Calculated properties

HSE06 run on quartz (SiO2) in P3221, #154, pair made of a B atom occupying a Si lattice site and a C atom occupying an O lattice site, charge -1, spin 1, about C1 symmetry, nucleus: O with 2 Si at 1.60 to 1.64 Å, 2.84 Å from the atom with the most spin finished: l = 1 component of the spin population in the atom's PAW sphere = 0.021 electrons
HSE06 run on monoclinic HfO2 in P21/c, N on O's site next to N on O's site, charge +3, spin 1/2, on the O site with 3 Hf at a mean 2.08 Å and the O site with 3 Hf at a mean 2.08 Å, about C1 symmetry, nucleus: N with 1 N at 1.18 Å and 3 Hf at 2.33 to 2.84 Å, part of the defect and with the most spin, mean of 2 alike finished: l = 1 component of the spin population in the atom's PAW sphere = 0.246 electrons